First-principles data

With r2SCAN, we obtain for BaZnTe2O7 (Ama2, No. 40) a frequency of the strongest IR mode of 300 cm^-1, an intensity of the strongest infrared line of 1108 km/mol, a summed IR intensity ΣI_IR of 7362 km/mol and a highest infrared-active longitudinal optical mode frequency of 797 cm^-1.

Calculations on TlCu2O2 (Imma, No. 74) with r2SCAN and HSE06 yield a frequency of the strongest IR mode of 458 cm^-1, an intensity of the strongest infrared line of 620 km/mol, a summed IR intensity ΣI_IR of 1802 km/mol and a highest infrared-active longitudinal optical mode frequency of 665 cm^-1.

With r2SCAN, we obtain for Ba3CaF8 (I4/mmm, No. 139) a frequency of the strongest IR mode of 189 cm^-1, an intensity of the strongest infrared line of 1059 km/mol, a summed IR intensity ΣI_IR of 2828 km/mol and a highest infrared-active longitudinal optical mode frequency of 371 cm^-1.

Calculations on OsOCl2 (Immm, No. 71) with r2SCAN+rVV10 and HSE06 yield a frequency of the strongest IR mode of 815 cm^-1, an intensity of the strongest infrared line of 10170 km/mol, a summed IR intensity ΣI_IR of 10516 km/mol and a highest infrared-active longitudinal optical mode frequency of 950 cm^-1.

Calculations on CaB3O4(OH)3 (P21/c, No. 14) with r2SCAN yield a frequency of the strongest IR mode of 3261 cm^-1, an intensity of the strongest infrared line of 1456 km/mol, a summed IR intensity ΣI_IR of 13378 km/mol and a highest infrared-active longitudinal optical mode frequency of 3709 cm^-1.

With r2SCAN+rVV10 and r2SCAN, we obtain for Zn(IO3)(OH) (Cc, No. 9) a frequency of the strongest IR mode of 715 cm^-1, an intensity of the strongest infrared line of 578 km/mol, a summed IR intensity ΣI_IR of 3201 km/mol and a highest infrared-active longitudinal optical mode frequency of 3676 cm^-1.

With r2SCAN and HSE06, we obtain for BaGeRuO6 (P312) a frequency of the strongest IR mode of 477 cm^-1, an intensity of the strongest infrared line of 2744 km/mol, a summed IR intensity ΣI_IR of 7769 km/mol and a highest infrared-active longitudinal optical mode frequency of 718 cm^-1.

Calculations on PtAuF6 (P-1, No. 2) with r2SCAN and HSE06 yield a frequency of the strongest IR mode of 542 cm^-1, an intensity of the strongest infrared line of 543 km/mol, a summed IR intensity ΣI_IR of 1714 km/mol and a highest infrared-active longitudinal optical mode frequency of 643 cm^-1.